Calculated properties

Calculations on the (110) surface of half-Heusler HfRhAs [F-43m] (8.5 Å film) with r2SCAN+SOC yield a work function Φ of 3.90 eV. With MACE-MPA-0 (machine-learned potential), we obtain for substitutional Ni on the Cu site in YCuBC [#129] (on 1 of 8 sublattice sites) a substitutional energy of -0.74 eV.